crystal  symmetry  theory  result
Cu2SO5  C2/m  r²SCAN  mean distance from S to its 4 nearest neighbours 1.481 Å
BeZn3Te2S2  Cmm2  GGA-PBEsol  mean distance from S to its 4 nearest neighbours 2.325 Å
Cd3Zn3TeS3Se2  Cm  HSE  mean distance from S to its 4 nearest neighbours 2.483 Å; mean distance from Te to its 4 nearest neighbours 2.656 Å
Bi4SO3Te2  C222  r²SCAN  mean distance from S to its 4 nearest neighbours 2.592 Å
Cd4S3Se  Cm  HSE  mean distance from S to its 4 nearest neighbours 2.561 Å
Zn4SeS3  Cm  GGA-PBEsol  mean distance from S to its 4 nearest neighbours 2.332 Å
Cd8SO4SeTe2  Pm  r²SCAN  mean distance from S to its 4 nearest neighbours 2.538 Å; mean distance from O to its 4 nearest neighbours 2.265 Å
MgCd3SeSTe2  Cm  r²SCAN  mean distance from S to its 4 nearest neighbours 2.546 Å; mean distance from Se to its 4 nearest neighbours 2.645 Å
Li4Cd2Si2SeS5Te2  P1  GGA-PBEsol  mean distance from S to its 4 nearest neighbours 2.386 Å
BeMg2SeS2  Cm  HSE  mean distance from S to its 4 nearest neighbours 2.347 Å
Cd4TeS2Se  Cm  HSE  mean distance from S to its 4 nearest neighbours 2.585 Å; mean distance from Te to its 4 nearest neighbours 2.781 Å
Nb2S3  C2/m  GGA-PBEsol  mean distance from S to its 4 nearest neighbours 2.496 Å
Cd2Hg4Se5S  P1  r²SCAN  mean distance from S to its 4 nearest neighbours 2.578 Å
Mg4TeS3  Amm2  HSE  mean distance from S to its 4 nearest neighbours 2.475 Å
In8Ge2Sb4SeS  Amm2  r²SCAN  mean distance from S to its 4 nearest neighbours 2.709 Å
BaCaAg2TeSF2  Imm2  HSE  mean distance from S to its 4 nearest neighbours 2.730 Å
Cd4Zn6SeS3Te6  Cm  r²SCAN  mean distance from S to its 4 nearest neighbours 2.518 Å; mean distance from Se to its 4 nearest neighbours 2.607 Å